At the DFT-r2SCAN level, orthorhombic NbVNi4 (space group Pmmn) shows a volume per atom of 12.0 Å³ per atom.
According to DFT-PBEsol, rhombohedral Au2Ag3 (space group R-3m) has a volume per atom of 16.7 Å³ per atom.